{"compound": "NaLa2(CO3)3F", "space_group": "P-6m2, hexagonal", "method": "r2SCAN", "powder SHG coefficient [pm/V]": 2.96, "largest nonlinear optical coefficient d with fundamental and second harmonic polarised in the same direction [pm/V]": 4.28, "Miller's ratio [pm/V]": 0.382}
{"compound": "BaAu2SiSeS3", "space_group": "P1, triclinic", "method": "r2SCAN", "powder SHG coefficient [pm/V]": 7.54, "largest nonlinear optical coefficient d with fundamental and second harmonic polarised in the same direction [pm/V]": 12.2, "Miller's ratio [pm/V]": 0.055}
{"compound": "GeO2", "space_group": "I-4m2, tetragonal", "method": "r2SCAN", "powder SHG coefficient [pm/V]": 1.54, "largest nonlinear optical coefficient d with fundamental and second harmonic polarised in the same direction [pm/V]": 2.10, "Miller's ratio [pm/V]": 0.457}
{"compound": "Li3VO4", "space_group": "Pmn2_1, orthorhombic", "method": "r2SCAN", "powder SHG coefficient [pm/V]": 1.52, "largest nonlinear optical coefficient d with fundamental and second harmonic polarised in the same direction [pm/V]": 2.17, "Miller's ratio [pm/V]": 0.172}
{"compound": "half-Heusler TaFeSb", "space_group": "F-43m, cubic", "method": "r2SCAN", "powder SHG coefficient [pm/V]": 67.2, "largest nonlinear optical coefficient d with fundamental and second harmonic polarised in the same direction [pm/V]": 91.8, "refraction index": 4.406, "Miller's ratio [pm/V]": 0.011}
{"compound": "In2SeS2", "space_group": "I4_1md, tetragonal", "method": "r2SCAN", "powder SHG coefficient [pm/V]": 3.98, "largest nonlinear optical coefficient d with fundamental and second harmonic polarised in the same direction [pm/V]": 9.77, "Miller's ratio [pm/V]": 0.073}
{"compound": "α-Hg3S2Cl2", "space_group": "I213", "method": "r2SCAN", "powder SHG coefficient [pm/V]": 0.29, "largest nonlinear optical coefficient d with fundamental and second harmonic polarised in the same direction [pm/V]": 0.39, "refraction index": 2.221, "Miller's ratio [pm/V]": 0.005}
{"compound": "Hg2TeO3", "space_group": "Pma2, orthorhombic", "method": "r2SCAN", "powder SHG coefficient [pm/V]": 6.44, "largest nonlinear optical coefficient d with fundamental and second harmonic polarised in the same direction [pm/V]": 12.9, "Miller's ratio [pm/V]": 0.102}
{"compound": "Hf2Se3S3", "space_group": "Pm", "method": "r2SCAN", "powder SHG coefficient [pm/V]": 32.2, "largest nonlinear optical coefficient d with fundamental and second harmonic polarised in the same direction [pm/V]": 76.4, "Miller's ratio [pm/V]": 0.108}
{"compound": "SrS2O6", "space_group": "R3, rhombohedral", "method": "r2SCAN", "powder SHG coefficient [pm/V]": 0.64, "largest nonlinear optical coefficient d with fundamental and second harmonic polarised in the same direction [pm/V]": 0.90, "Miller's ratio [pm/V]": 0.395}
{"compound": "Ag2HgSiS4", "space_group": "I-42m, tetragonal", "method": "r2SCAN", "powder SHG coefficient [pm/V]": 16.8, "largest nonlinear optical coefficient d with fundamental and second harmonic polarised in the same direction [pm/V]": 23.0, "Miller's ratio [pm/V]": 0.082}
{"compound": "stillwellite-type SrBPO5", "method": "r2SCAN", "powder SHG coefficient [pm/V]": 0.07, "largest nonlinear optical coefficient d with fundamental and second harmonic polarised in the same direction [pm/V]": 0.11, "Miller's ratio [pm/V]": 0.014}
{"compound": "RbCO2N5", "space_group": "Cc, monoclinic", "method": "r2SCAN", "powder SHG coefficient [pm/V]": 1.72, "largest nonlinear optical coefficient d with fundamental and second harmonic polarised in the same direction [pm/V]": 2.75, "Miller's ratio [pm/V]": 0.608}
{"compound": "CaScAlSiO6", "space_group": "C2, monoclinic", "method": "r2SCAN", "powder SHG coefficient [pm/V]": 0.34, "largest nonlinear optical coefficient d with fundamental and second harmonic polarised in the same direction [pm/V]": 0.60, "Miller's ratio [pm/V]": 0.033}
{"compound": "HfOS", "space_group": "P2_13, cubic", "method": "r2SCAN", "powder SHG coefficient [pm/V]": 13.9, "largest nonlinear optical coefficient d with fundamental and second harmonic polarised in the same direction [pm/V]": 19.0, "refraction index": 2.554, "Miller's ratio [pm/V]": 0.083}
{"compound": "TiRhAs", "space_group": "F-43m, cubic", "method": "r2SCAN", "powder SHG coefficient [pm/V]": 34.3, "largest nonlinear optical coefficient d with fundamental and second harmonic polarised in the same direction [pm/V]": 46.9, "refraction index": 4.119, "Miller's ratio [pm/V]": 0.008}
{"compound": "chalcopyrite BeSiAs2", "method": "r2SCAN", "powder SHG coefficient [pm/V]": 23.1, "largest nonlinear optical coefficient d with fundamental and second harmonic polarised in the same direction [pm/V]": 31.5, "Miller's ratio [pm/V]": 0.036}
{"compound": "ZnInAlTeSe3", "space_group": "P1, triclinic", "method": "r2SCAN", "powder SHG coefficient [pm/V]": 32.5, "largest nonlinear optical coefficient d with fundamental and second harmonic polarised in the same direction [pm/V]": 53.0, "Miller's ratio [pm/V]": 0.164}
{"compound": "SrYCoO4", "space_group": "I4mm, tetragonal", "method": "r2SCAN", "powder SHG coefficient [pm/V]": 15.2, "largest nonlinear optical coefficient d with fundamental and second harmonic polarised in the same direction [pm/V]": 18.0, "Miller's ratio [pm/V]": 0.135}
{"compound": "Ag2MgSiTe4", "space_group": "I-42m, tetragonal", "method": "r2SCAN", "powder SHG coefficient [pm/V]": 67.3, "largest nonlinear optical coefficient d with fundamental and second harmonic polarised in the same direction [pm/V]": 91.9, "Miller's ratio [pm/V]": 0.197}
{"compound": "NbO(PO4)", "space_group": "Pna21", "method": "r2SCAN", "powder SHG coefficient [pm/V]": 0.48, "largest nonlinear optical coefficient d with fundamental and second harmonic polarised in the same direction [pm/V]": 0.65, "Miller's ratio [pm/V]": 0.021}
{"compound": "C12H6N4O2Zn", "space_group": "Pc", "method": "r2SCAN", "powder SHG coefficient [pm/V]": 2.08, "largest nonlinear optical coefficient d with fundamental and second harmonic polarised in the same direction [pm/V]": 3.68, "Miller's ratio [pm/V]": 0.167}
{"compound": "Ba2InGaO5", "space_group": "Imma, orthorhombic", "method": "r2SCAN", "powder SHG coefficient [pm/V]": 0.00, "largest nonlinear optical coefficient d with fundamental and second harmonic polarised in the same direction [pm/V]": 0.00}
{"compound": "Y2AgAuO4", "space_group": "P-6m2, hexagonal", "method": "r2SCAN", "powder SHG coefficient [pm/V]": 0.38, "largest nonlinear optical coefficient d with fundamental and second harmonic polarised in the same direction [pm/V]": 0.55, "Miller's ratio [pm/V]": 0.007}